Calculated properties

compound & system & method & remark & result \\
\hline
Cu adatom on Cu(111), ε_biax = −3% & - & r2SCAN+rVV10 & - & minimum adatom–Cu distance in the ground-state adsorption geometry 2.35 Å; height h at the preferred adsorption site, above the top atom of the clean surface 1.83 Å; Bader charge in the ground-state adsorption site 0.09 e; adatom spin moment magnitude (Hirshfeld) at the preferred adsorption site 0.00 Bohr magnetons; E_hcp − E_fcc 0.013 eV \\
homonuclear pair of neutral helium atoms in isolation & lowest electronic state found, relative to the separate atoms & scalar-relativistic CCSD(T) & the same calculation in r2SCAN missed its lab check on noble gases' repulsion below 80 eV & pair potential V(r) at r = 2.2 Å 0.018 eV \\
amorphous InGaZnO4 & O atom (bonded to 2 In and 2 Zn; 3.17 Å from the defect) at interstitial H (charge +1; as a hydroxyl; nearest metals Ga at 2.5 Å, In at 2.7 Å, In at 2.8 Å, Ga at 3.1 Å and In at 3.1 Å) & HSE06 on r2SCAN geometries & such values missed their lab check; a learned potential made the glass & C_Q (e²qQ/h) of ¹⁷O -3.43 MHz \\
Pca2_1 ZrO2:Ta with 12.5% Ta and 3.12% charge-compensating vacancies, both on the cation sublattice & stress-free, one quasi-random Zr27Ta4O64 cell, uniform polarization reversal through the tetragonal structure & r2SCAN+rVV10 & this method missed its lab check; real films switch at far lower fields & intrinsic Ec from the steepest slope of the path (forward) 7.8 MV/cm; theoretical intrinsic coercivity from the steepest slope of the polarization-reversal path, backward 10.6 MV/cm \\
gas-phase electron–ZrHCl2 collision process yielding the ZrHCl⁺ fragment ion, a neutral Cl atom and 2 free electrons & - & CCSD(T)//ωB97X-D3(BJ) & not checked against measurements & thermochemical onset at 0 K 12.41 eV \\
NEt3 adsorbed on dried amorphous SiO2, with strained, exposed Si and 1.4 free OH per nm² & coverage 0.69 per nm², intact & ωB97M-V//r2SCAN+rVV10 & the same calculation in r2SCAN+rVV10 missed its lab check; one small patch, and a learned potential made the glass; the surface is metastable, as it has a lower form & binding energy to the surface (negative if bound) -1.89 eV \\
bare (111) face of platinum & reaction RuCp2 → Ru(C5H5)* + C5H5* (RuCp2 = bis(cyclopentadienyl)ruthenium), 1.07 nm² cell, gas at 10 Pa & transition-state theory on rev-vdW-DF2//r2SCAN+rVV10 & this method missed its lab check on sticking probabilities; a higher saddle may lie on the way; its electronic state is in doubt & log10(k_rev/s⁻¹) at 250 °C 7.2; log10 of the reaction probability at 250 °C 0.0 \\
amorphous oxide with a metal composition of In:Ga:Zn = 1:2:1 & O atom (neighbours Ga at 1.87 Å (which has 5 O), Zn at 1.97 Å (3 O), Zn at 2.04 Å (4 O), In at 2.40 Å (6 O); 2.4 Å from the defect) at an O vacancy (charge 0; the missing O was bonded to 1 Ga and 3 Zn; nearest metals Zn at 1.5 Å, Zn at 1.6 Å, Zn at 1.6 Å, Ga at 2.7 Å and In at 3.5 Å) & DFT-r2SCAN & such values missed their lab check; a learned potential made the glass & C_Q (e²qQ/h) of ¹⁷O 2.90 MHz; η (EFG) 0.23 \\